Computed values

- UTlCsTe3 (P2_1/m): r2SCAN+rVV10 nearest-neighbour bond length d(U–Te) 2.97 Å, nearest-neighbour bond length d(Tl–Te) 3.11 Å, nearest-neighbour bond length d(Cs–Te) 3.79 Å
- LaTeI (Pmmn): r2SCAN+rVV10 nearest-neighbour bond length d(La–I) 3.19 Å, nearest-neighbour bond length d(La–Te) 3.20 Å
- LaPdP (P63/mmc): r2SCAN nearest-neighbour bond length d(Pd–P) 2.47 Å, nearest-neighbour bond length d(La–P) 3.15 Å, nearest-neighbour bond length d(La–Pd) 3.15 Å
- FePt4Au (P4/mmm): r2SCAN nearest-neighbour bond length d(Fe–Pt) 2.65 Å, closest Au–Au contact distance 2.76 Å, closest Pt–Pt contact distance 2.76 Å
- YGaGe (I41md): r2SCAN nearest-neighbour bond length d(Ga–Ge) 2.37 Å, nearest-neighbour bond length d(Y–Ga) 3.16 Å
- GaNaFr2Cl6 (Fm-3m): r2SCAN+rVV10 nearest-neighbour bond length d(Ga–Cl) 2.38 Å, nearest-neighbour bond length d(Na–Cl) 2.78 Å, nearest-neighbour bond length d(Fr–Cl) 3.66 Å
- TiAg2CsCl8 (P-1): r2SCAN+rVV10 nearest-neighbour bond length d(Ti–Cl) 2.33 Å, nearest-neighbour bond length d(Ag–Cl) 2.45 Å, nearest-neighbour bond length d(Cs–Cl) 3.49 Å
- Au7Cu2 (P-31m): r2SCAN nearest-neighbour bond length d(Cu–Au) 2.74 Å, closest Au–Au contact distance 2.78 Å
- PaBeCsSe4 (P2_1/m): r2SCAN+rVV10 nearest-neighbour bond length d(Be–Se) 2.20 Å, nearest-neighbour bond length d(Pa–Se) 2.74 Å, nearest-neighbour bond length d(Cs–Se) 3.45 Å
- InGaRhS4 (Imma): r2SCAN nearest-neighbour bond length d(Ga–S) 2.36 Å, nearest-neighbour bond length d(Rh–S) 2.40 Å, nearest-neighbour bond length d(In–S) 2.58 Å
- GaAgCa (C2/m): r2SCAN closest Ga–Ga contact distance 2.51 Å, nearest-neighbour bond length d(Ag–Ga) 2.65 Å, nearest-neighbour bond length d(Ca–Ag) 3.14 Å
- MgNbTeO6 (P-31c): r2SCAN nearest-neighbour bond length d(Nb–O) 2.01 Å, nearest-neighbour bond length d(Te–O) 2.02 Å, nearest-neighbour bond length d(Mg–O) 2.18 Å